DFT results

| formula | symmetry | system | theory | remark | result | experimental value |
|---|---|---|---|---|---|---|
| Sc2Ge3Te6 | Cm | - | r2SCAN+rVV10 | - | density of states within about 0.4 eV of the Fermi energy 0.199 states/eV per atom | - |
| RbNbOBr4 | C2 | K substituting for Rb, 1 in 4 | HSE06+D3(BJ) | - | calculated widest band gap in the vicinity of the Fermi level 2.875 eV; calculated HOMO-LUMO gap 2.875 eV | - |
| In$_{2}$SiS$_{2}$Se | P$\bar{1}$, No. 2 | - | rVV10 | - | mean atomic volume 27.0 Å³/atom | - |
| tetragonal KBH$_{4}$ | - | - | r²SCAN | - | E$_{f}$ -0.45 eV atom⁻¹ | KBH4 (Fm-3m): formation enthalpy = -54.7 kcal/mol (298 K, solution calorimetry) |
| Sr$_{2}$VInAl$_{2}$S$_{8}$ | P$\bar{4}$2m, No. 111 | - | vdW-DF | doubtful | average electron effective mass 1.33 m_0 | - |
| Ba$_{2}$YHfO$_{6}$ | Fm$\bar{3}$m, No. 225 | neutral O monovacancy (V$_{\mathrm{O}}$), 40 atoms per supercell | PBEsol | - | density of states within about 0.4 eV of the Fermi energy 0.598 states/eV per atom | - |
| Na$_{3}$BrI$_{2}$ | I4/mmm, No. 139 | - | BLYP | - | average electron effective mass 0.30 m_0 | - |
| Al$_{2}$Si$_{2}$O$_{7}$(010) | P2$_{1}$/c, No. 14 | 14.0 Å thick | r²SCAN | - | surface energy per unit area 1.21 J/m2 | - |
| HfNb$_{2}$Mo | F$\bar{4}$3m, No. 216 | Zr atom occupying a Hf lattice site (Zr$_{\mathrm{Hf}}$), 1/8 substitution | MACE-MPA-0 (machine-learned potential) | - | substitution energy 0.07 eV | - |
| Ge7S3Se4 | Cm | neutral S vacancy (site 1 of 3), 42-atom cell, from the pure elements | HSE06 | doubtful: it includes the strain energy of another functional's geometry | E$_{f}$ 1.92 eV | - |
| Cu$_{3}$NiTe$_{2}$Se$_{2}$ | Cmm2, No. 35 | - | MACE-MPA-0 (machine-learned potential) | - | transverse wave speed c$_{T}$ in a polycrystalline solid 1.094 km s⁻¹; elastic-constant Debye temperature T$_{D}$ 127.7 K | - |
| ZrTi$_{3}$N | Pm$\bar{3}$m, No. 221 | neutral Zr monovacancy (V$_{\mathrm{Zr}}$), 35 atoms per supercell | PBEsol | - | density of states within about 0.4 eV of the Fermi energy 0.981 states/eV per atom | - |